crystal & system & functional & remark & result \\
\hline
α-cristobalite SiO2(101) slab with single (Q3) silanols at a coverage of 4.9 nm⁻² & C atom (in C6H16MoN3; bonded to 3 H and N; one of 2 alike) of the adsorbed product of the step O-Mo(NtBu)2(NMe2)* → O-Mo(NtBu)(NMe2)(NH)* + Me2C=CH2 (earlier: Mo(NtBu)2(NMe2)2 binds at O-H and loses NMe2 as HNMe2), 0.61 nm⁻² coverage & r2SCAN ΔSCF on r2SCAN+rVV10 geometries & not checked against measurements; the product may have lower forms & core-level C 1s binding-energy shift (relative to C bonded to 3 H and N in gaseous Mo(NtBu)2(NMe2)2) 0.60 eV; initial-state part of the C 1s shift (relative to C bonded to 3 H and N in gaseous Mo(NtBu)2(NMe2)2) 1.03 eV; final-state (screening) part of the C 1s shift (relative to C bonded to 3 H and N in gaseous Mo(NtBu)2(NMe2)2) -0.43 eV \\
a-InGaZnO4 obtained at a quenching rate of 270 K ps⁻¹ & O atom (bonded to 3 In and 1 Zn; 3.00 Å from the defect) at an O vacancy (charge +2; the missing O was bonded to 1 In, 1 Ga and 1 Zn; nearest metals Zn at 2.1 Å, In at 2.5 Å, Ga at 3.0 Å, Ga at 3.1 Å and Ga at 3.5 Å) & LAK on r2SCAN geometries & such values missed their lab check; a learned potential made the glass & quadrupole coupling C_Q of ¹⁷O 1.91 MHz \\